Calculated properties

crystal & space group & method & compression modulus [GPa] \\
\hline
NaLi₂In₃Se₃S₃ & P31m & r²SCAN+rVV10 & 50 \\
CsMn₂FeO₆ & C2/m & r²SCAN+U & 63 \\
LuCrO₃ & Pnma & r²SCAN+U & 214 \\
Ba₃Hf₂O₇ & I4/mmm & r2SCAN & 135 \\